We ran DFT (r2SCAN) on cubic struvite analogue CsMgAsO₄·6H₂O and found that its electron band mass is 0.52 m_e.

When cesium lead molybdenum fluoride (CsPbMoF₆) (space group Imma) is calculated with r²SCAN+U, the electron band mass is 0.91 m_e.

We ran DFT (r2SCAN) on cesium strontium calcium fluoride (Cs₂SrCaF₆) (space group P4/mmm) and found that its electron band mass is 0.47 m_e.

We ran r²SCAN+rVV10 on Se₄SiSn (space group P4̄2c) and found that its electron band mass is 0.20 m_e.

When magnesium manganese vanadium oxide (MgMn₂V₂O₈) (space group Amm2) is calculated with r²SCAN+U, the electron band mass is 3.90 m_e.

When AsBr₆Cs₂Na (space group Fm3̄m) is calculated with r²SCAN+rVV10, the electron band mass is 0.44 m_e.

When sodium thallium tungsten sulfide (NaTlWS₄) (space group P2₁/m) is calculated with r²SCAN+rVV10, the electron band mass is 1.10 m_e.

When rubidium lithium titanium chloride (Rb₂LiTiCl₆) (space group C2/m) is calculated with r²SCAN+U+rVV10, the electron band mass is 9.00 m_e.

We ran DFT (r2SCAN) on zircon-type HoO₄P and found that its electron band mass is 1.50 m_e.

We ran DFT (r2SCAN) on europium hafnium sulfide (EuHfS₃) (space group Pnma) and found that its electron band mass is 0.62 m_e.

When CdCl₂Fe₂I₆ (space group P3̄) is calculated with r²SCAN+U+rVV10, the electron band mass is 5.00 m_e.

We ran r²SCAN+U on CrNb2O6 (space group C2/c) and found that its electron band mass is 1.80 m_e.

When LaP₂S₇Tl₂ (space group C2/m) is calculated with r²SCAN+rVV10, the electron band mass is 1.20 m_e.

We ran DFT (r2SCAN) on barium cobalt sulfide (BaCoS₂) (space group P2₁/m) and found that its electron band mass is 2.50 m_e.

We ran r²SCAN+rVV10 on strontium calcium bromide (Sr₅CaBr₁₂) (space group C2/m) and found that its electron band mass is 0.36 m_e.

We ran DFT (r2SCAN) on copper magnesium oxide (CuMg₅O₆) (space group C2/m) and found that its electron band mass is 13.00 m_e.

When K2SrPbO4 (space group P2/m) is calculated with DFT (r2SCAN), the electron band mass is 0.40 m_e.

When thallium barium chromium fluoride (TlBa₂Cr₂F₁₁) (space group I4/mmm) is calculated with r²SCAN+U, the electron band mass is 9.10 m_e.

When Rb3InS3 (space group C2/m) is calculated with r²SCAN+rVV10, the electron band mass is 0.36 m_e.

We ran DFT (r2SCAN) on lutetium molybdenum oxide (Lu₂Mo₃O₁₂) (space group P4̄2₁m) and found that its electron band mass is 2.00 m_e.

We ran r²SCAN+rVV10 on F₄Te (space group P2₁2₁2₁) and found that its electron band mass is 1.60 m_e.

When iron indium selenide (FeIn₂Se₄) (space group I4̄2m) is calculated with r²SCAN+rVV10, the electron band mass is 0.28 m_e.

When copper vanadium sulfide (CuVS₂) (space group R3m) is calculated with DFT (r2SCAN), the electron band mass is 2.60 m_e.

We ran r²SCAN+rVV10 on cesium lead mercury chloride (Cs₃PbHg₂Cl₉) (space group P3̄m1) and found that its electron band mass is 0.25 m_e.

We ran r²SCAN+U on FeO₄Se (space group Pnma) and found that its electron band mass is 0.52 m_e.

When Sr2CaOsO6 (space group P21/c) is calculated with DFT (r2SCAN), the electron band mass is 5.60 m_e.

We ran DFT (r2SCAN) on As₂CaHfO₈ (space group I4̄m2) and found that its electron band mass is 0.47 m_e.

We ran r²SCAN+rVV10 on C₁₇H₁₂ClN₃O₅ (space group P1̄) and found that its electron band mass is 25.00 m_e.

We ran DFT (r2SCAN) on calcium zinc tin oxide (Ca₂ZnSnO₅) (space group Cmc2₁) and found that its electron band mass is 0.34 m_e.

We ran DFT (r2SCAN) on cesium potassium silver fluoride (CsKAgF₆) (space group C2) and found that its electron band mass is 33.00 m_e.

When GeLi₄O₄ (space group Cmcm) is calculated with DFT (r2SCAN), the electron band mass is 0.59 m_e.

We ran DFT (r2SCAN) on BaHf(PO4)2 (space group C2/m) and found that its electron band mass is 1.50 m_e.